First-principles data

[HISS] fluorine incorporated in place of oxygen in an amorphous InGaZnO4 network quenched at 270 kelvin per picosecond, mean value over the sites (remark: a learned potential made the glass; not checked against measurements; the sites that gave a value needn't be typical): O vacancy filling energy relative to ½F2 (q = 0 empty, q = +1 filled, E_F at the CBM, negative if exothermic) = -4.40 eV, O vacancy filling energy relative to ½F2 (q = +2 empty, q = +1 filled, E_F at the CBM, negative if exothermic) = -5.10 eV